First-principles data

r2SCAN run on Y-Ni-Zn compound YNiZn4 [P-6m2, No. 187] finished: volume per atom = 15.8 A^3/atom
r2SCAN run on yttrium carbide Y9C [R-3m, No. 166] finished: volume per atom = 30.7 A^3/atom
r2SCAN run on ruthenium carbide Ru7C [P-3m1, No. 164] finished: volume per atom = 12.6 A^3/atom
r2SCAN run on silver indium germanide Ag2InGe [Cmcm, No. 63] finished: volume per atom = 20.4 A^3/atom
r2SCAN+U+rVV10 run on MnGeTeO6 [P21] finished: volume per atom = 10.7 A^3/atom
HSE06 run on strontium lanthanum copper oxide Sr2LaCu3O6 [Pmma, No. 51] finished: volume per atom = 14.5 A^3/atom
r2SCAN run on VAu2N [P3m1] finished: volume per atom = 13.2 A^3/atom
r2SCAN+rVV10 run on ZnGa2SiS6 [Pna21, No. 33] finished: volume per atom = 21.0 A^3/atom
r2SCAN run on iron platinum silicide FePtSi2 [Pmn21, No. 31] finished: volume per atom = 13.6 A^3/atom
r2SCAN+rVV10 run on La-Pd-Ag-Bi compound La2PdAgBi4 [Pccm, No. 49] finished: volume per atom = 27.4 A^3/atom
r2SCAN run on BaSiBi [P63/mmc, No. 194] finished: volume per atom = 34.1 A^3/atom
r2SCAN run on Fe-Rh compound Fe4Rh [I4/m, No. 87] finished: volume per atom = 12.4 A^3/atom
r2SCAN run on Ti4Co6Rh2In3Ge [R-3m, No. 166] finished: volume per atom = 14.3 A^3/atom
r2SCAN run on CuBeSCl [R3m, No. 160] finished: volume per atom = 16.4 A^3/atom
r2SCAN run on barium zinc titanium nitride BaZnTi2N4 [P6322, No. 182] finished: volume per atom = 16.9 A^3/atom
r2SCAN run on bismuth ruthenium oxide Bi6RuO12 [P-1, No. 2] finished: volume per atom = 15.0 A^3/atom